* HfGeN2O [Cc], (001) biaxial strain, ε = -1.5%: ωB97X calculated band gap 9.3 eV
* La2FeAlO6 [C2/m], (001) biaxial strain, ε = +1%: r2SCAN largest spin moment on one atom 4.105 μB, energy relative to the unstrained cell 2.593 meV/atom, mean in-plane stress, positive in tension 3.697 GPa
* Nb5Fe [P4/mmm]: PET-OMat-S (machine-learned potential) (remark: without LO-TO splitting) highest zone-center phonon 237 cm⁻¹
* V2MoO8 [C2/m]: LDA calculated band gap 0.0 eV
* Mn2Hf2CSi2 [I4/mmm], antiferromagnetic order between adjacent (001) planes: r2SCAN+SOC density of states within about 0.4 eV of the Fermi level 0.490 states/eV per atom, largest spin moment on one atom 1.170 μB, largest orbital moment on one atom, in size 0.015 μB
* CuGa4MnSe8 [R3m]: PET-OMat-S (machine-learned potential) formation energy -0.4 eV per atom
* CdCeCu2 [P6_3/mmc]: MS1 (remark: doubtful: it includes the strain energy of another functional's geometry) formation energy -0.1 eV per atom
* C12H10O2 [P2_1/c]: HSE06+D3 calculated smallest direct gap 3.374 eV
* Co5Pd2Ni5 [C2/m], (010) biaxial strain, ε = -3%: PBEsol magnetic moment 1.0 μB per atom
* ZnPd2Ag [Fm-3m]: r2SCAN density 10.65 g/cm³, mean distance to the nearest neighbour 2.694 Å, lattice constant a 6.221 Å, mean distance from the Zn site to its 8 nearest neighbours 2.694 Å
* Pt5Cu [P4/mmm]: HSE06 elastic constant C33 276.3 GPa, elastic constant C44 58.14 GPa, Poisson's ratio (Hill average) 0.407, longitudinal speed of sound in a polycrystal 3.967 km/s, transverse speed of sound in a polycrystal 1.571 km/s, elastic Debye temperature 216.8 K
* IrTe6Br3 [R-3c], lattice parameters set to IrTe6I3 values: rev-vdW-DF2 calculated band gap 1.1 eV
* double perovskite Ba2YSbO6, +2.25% shear, axes [110] and [001]: r2SCAN0 calculated band gap 7.0 eV
* SrFe2Se6 [P-31m]: PBEsol (remark: doubtful: the cell's symmetry or starting geometry may have kept it from a lower structure) magnetic moment 0.2 μB per atom
* Li3PSe4 [I-42m]: vdW-DF3-opt1 electron effective mass 1.05 electron masses
* MgPd4Pt4 [I4/mmm]: PET-OMat-S (machine-learned potential) bulk modulus 180 GPa